one O atom on free-standing graphene with a divacancy whose 4 rim atoms are replaced by O, translocation transition state; r2SCAN+rVV10 (remark: bonds of the sheet break open; changing places with one of the sheet's atoms may be far easier; changing places with one of the sheet's atoms is probably far easier); highest harmonic normal-mode frequency of the guest with all host atoms fixed 1118 cm-1; 2nd highest harmonic normal-mode frequency of the guest with all host atoms fixed 352 cm-1; 3rd largest harmonic wavenumber from the guest-only partial Hessian (sheet fixed) 239 cm-1
one F atom on suspended monolayer hexagonal BN with a tetravacancy of one N and its three bonded neighbours, translocation transition state; r2SCAN+rVV10 (remark: bonds of the sheet break open; within the noise); guest-only harmonic frequency, 3rd highest mode (sheet fixed, imaginary shown negative) -71 cm-1
isolated Br atom on free-standing pristine single-layer 1H-WSe2, translocation transition state; r2SCAN+rVV10 (remark: bonds of the sheet break open; new bonds form within the sheet); highest harmonic normal-mode frequency of the guest with all host atoms fixed 252 cm-1; 2nd highest harmonic normal-mode frequency of the guest with all host atoms fixed 126 cm-1